Calculated properties

Within rev-vdW-DF2, CO adsorbed on Rh(111) precovered with 4.0 CO per nm² (1.01 nm² cell) is found to have a minimum bond length from adsorbed-species carbon to surface rhodium of 2.11 Å and an intra-adsorbate C–O bond length of 1.18 Å.